First-principles data

[HSE06] polar orthorhombic HfO2 in Pca21, #29, hydrogen–aluminum defect pair (H_i–Al_Hf), charge -1, spin 1/2, about C1 symmetry, nucleus: Hf with 7 O at 2.03 to 2.27 Å, 5.91 Å from the atom with the most spin (remark: hardly checked against measurements for such a metal; this charge is never the stable one; the electron may be partly the host's own; the orbital term is left out, and may be large; the isotropic part lacks core polarization): isotropic ¹⁷⁷Hf hyperfine coupling a = 13.3 MHz, axial ¹⁷⁷Hf hyperfine coupling b (A∥ = a + 2b) = 0.38 MHz
[r2SCAN on HSE06 geometries] HfZrO4 in Pc, #7, tantalum–nitrogen defect pair (Ta_Hf–N_O), polar orthorhombic phase, Hf and Zr in alternate (001) planes, charge +1, spin 1/2, on the O site with 2 Hf and 1 Zr at a mean 2.11 Å, about C1 symmetry, nucleus: Hf with 6 O at 2.03 to 2.24 Å and 1 N at 2.25 Å, 2.25 Å from the atom with the most spin (remark: hardly checked against measurements for such a metal; this charge is never the stable one; the isotropic part lacks core polarization): isotropic ¹⁷⁷Hf hyperfine coupling a = -17.3 MHz, axial ¹⁷⁷Hf hyperfine coupling b (A∥ = a + 2b) = -0.65 MHz
[PBEsol on HSE06 geometries] tetragonal HfSiO4 in I41/amd, #141, yttrium–fluorine defect pair (Y_Hf–F_O), charge -1, spin 1/2, about Cs symmetry, nucleus: Hf with 7 O at 2.10 to 2.23 Å and 1 F at 2.34 Å, 3.3 Å from the atom with the most spin (remark: this charge is never the stable one; the isotropic part lacks core polarization): isotropic ¹⁷⁷Hf hyperfine coupling a = 14.2 MHz, axial ¹⁷⁷Hf hyperfine coupling b (A∥ = a + 2b) = 1.35 MHz